| compound | symmetry | system | method | remark | result |
|---|---|---|---|---|---|
| orthorhombic Cu$_2$SiSe$_3$ | Cmc2$_1$, orthorhombic | - | DFT-r2SCAN | - | hole mass (harmonic mean over directions) 0.668 m_e; median energy of the optical transitions 4.100 eV |
| ilmenite-type ZnTiO3 | R-3 | +1% biaxial strain in the (0001) plane | DFT-r2SCAN | doubtful | hole mass (harmonic mean over directions) 1.484 m_e |
| tetragonal Hf$_2$Ni$_2$AlAs | I$\bar{4}$2d, tetragonal | +2% [001] uniaxial strain | DFT-PBEsol | - | hole mass (harmonic mean over directions) 0.545 m_e; energy relative to the unstrained cell 3.981 meV/atom; uniaxial stress, positive in tension 3.826 GPa |
| trigonal Al$_5$InP$_2$As$_4$ | P3m1, trigonal | - | DFT-PBEsol | - | hole mass (harmonic mean over directions) 0.268 m_e |
| C4H10 | P21/c | -2.4% biaxial strain in the (001) plane | MGGAC | doubtful | hole mass (harmonic mean over directions) 3.019 m_e |
| monoclinic V$_2$OH$_2$F$_2$ | C2/c, monoclinic | [010], [001] shear strain component = +3.6% | DFT-PBEsol | doubtful | hole mass (harmonic mean over directions) 5.154 m_e |
| tetragonal Pb$_4$SnSTe$_4$ | I4/mmm, tetragonal | - | EV93 | - | hole mass (harmonic mean over directions) 0.121 m_e |
| tetragonal PbBi$_2$Ta$_2$O$_9$ | - | - | MN15-L | - | hole mass (harmonic mean over directions) 0.771 m_e; median energy of the optical transitions 6.953 eV |
| cubic AlN | Fm$\bar{3}$m, cubic | under uniaxial strain of -3% in the [110] direction, other dimensions fixed | DFT (LDA) | - | hole mass (harmonic mean over directions) 0.639 m_e; energy relative to the unstrained cell 15.87 meV/atom; uniaxial stress, positive in tension -21.84 GPa |
| Cs2AuBi | Cmcm | - | r²SCAN+D3(BJ) | - | hole mass (harmonic mean over directions) 1.328 m_e |
| chalcopyrite AgGaTe$_2$ | - | +1% equibiaxial strain in (001) | DFT-r2SCAN | - | hole mass (harmonic mean over directions) 0.166 m_e; energy relative to the unstrained cell 0.843 meV/atom; mean in-plane stress, positive in tension 0.459 GPa |
| RbLiH2Br2Cl2 | C2 | -2.4% uniaxial strain along [010] | DFT (LDA) | - | hole mass (harmonic mean over directions) 1.964 m_e |
| tetragonal MgCoC$_4$N$_4$Se$_4$ | I$\bar{4}$, tetragonal | - | HISS | - | hole mass (harmonic mean over directions) 4.239 m_e; largest spin moment on one atom 2.537 μB |
| V2MoO8 | P1 | P1 order | DFT-PBEsol | - | hole mass (harmonic mean over directions) 1.965 m_e |
| orthorhombic BiNO$_2$F$_6$ | Cmmm, orthorhombic | - | rev-vdW-DF2 | doubtful | hole mass (harmonic mean over directions) 4.034 m_e |
| triclinic ZnYAlSeTe$_3$ | P1, triclinic | - | DFT-PBEsol | doubtful | hole mass (harmonic mean over directions) 0.910 m_e |
| orthorhombic Cs$_2$SeS$_2$ | Cmc2$_1$, orthorhombic | - | DFT-r2SCAN | - | hole mass (harmonic mean over directions) 3.193 m_e |
| rhombohedral BiTlF$_6$ | R$\bar{3}$, rhombohedral | - | AM05 | - | hole mass (harmonic mean over directions) 1.415 m_e; shear modulus (Hill average) 10.99 GPa; Young's modulus (Hill average) 27.72 GPa; elastic constant C11 27.98 GPa; elastic constant C12 7.23 GPa |
| orthorhombic Ag$_2$SiS$_3$ | Cmc2$_1$, orthorhombic | - | DFT-PBEsol | - | hole mass (harmonic mean over directions) 0.759 m_e |
| RbAsS3 | Immm | - | DFT-HSE06 | doubtful | hole mass (harmonic mean over directions) 1.189 m_e |
| tetragonal GaAl$_4$As$_2$Sb$_3$ | I$\bar{4}$m2, tetragonal | -1% equibiaxial strain in (001) | DFT-r2SCAN | - | hole mass (harmonic mean over directions) 0.201 m_e; energy relative to the unstrained cell 1.696 meV/atom; mean in-plane stress, positive in tension -1.014 GPa |
| orthorhombic SnO | Pmn2$_1$, orthorhombic | [100], [001] shear strain component = +4.5% | rev-vdW-DF2 | - | hole mass (harmonic mean over directions) 0.885 m_e; energy relative to the unstrained cell 2.863 meV/atom; shear stress 1.063 GPa |
| Al4PAsSb2 | Cm | +3% uniaxial strain along [001] | mBJ | - | hole mass (harmonic mean over directions) 0.377 m_e |
| orthorhombic CaGa$_2$Se$_2$Te$_2$ | Cccm, orthorhombic | +1.2% equibiaxial strain in (001) | DFT-r2SCAN | - | hole mass (harmonic mean over directions) 0.562 m_e; energy relative to the unstrained cell 2.102 meV/atom; mean in-plane stress, positive in tension 0.954 GPa |